Computed values

diffusion of As through the fcc Ir lattice by RPBE (remark: the same calculation in r2SCAN missed its lab check) -> migration barrier of the pair of substitutional As and a vacancy on Ir sites 1.87 eV